First-principles data

Ti2RuMoN2 (Imm2) by r2SCAN+D3(BJ)+SOC → formation energy from the elements -0.91 eV/atom
Hf3ZrCN3 (Pm-3m) by rMS-RPBEl (remark: doubtful: it includes the strain energy of another functional's geometry) → formation energy from the elements -1.51 eV/atom
Cs2SnP2 (Ibam) by MACE-MPA-0+D3(BJ) (machine-learned potential) → formation energy from the elements -0.39 eV/atom
Ca2AuMg (P4/mmm) by DFT-PBEsol → formation energy from the elements -0.37 eV/atom
BaRaSr4S6 (C2/m) by DFT-PBEsol → formation energy from the elements -2.15 eV/atom
GaBiTe2 (R-3m) by DFT-PBEsol → formation energy from the elements -0.20 eV/atom
TaNb3Rh4In2 (Amm2) by DFT (LDA) (remark: doubtful: it includes the strain energy of another functional's geometry) → formation energy from the elements -0.35 eV/atom
GeAs2Te4 (R-3m) by optB88-vdW → formation energy from the elements -0.04 eV/atom